DFT results

With hybrid DFT (HSE06), we obtain for the vacancy–vacancy complex (V_Ga–V_N) in wurtzite gallium nitride (charge +3, spin 3/2, about Cs symmetry, nucleus: Ga with 4 N at 1.93 to 1.94 Å, 1.94 Å from the atom with the most spin, mean of 2 alike, the higher in isotropic coupling's size of 2 such) (remark: a state with opposed spins is lower; the ground state is unsure; the isotropic part lacks core polarization) an A_iso(⁶⁹Ga) of -35.2 MHz and an axial hyperfine coupling constant b of ⁶⁹Ga (with A∥ = a + 2b) of -0.35 MHz.